According to SevenNet-0 (machine-learned potential), beta-TaNO(001) surface [P2₁/c, monoclinic] (film 7.7 angstroms in thickness) has a specific surface energy of 1.43 J m⁻².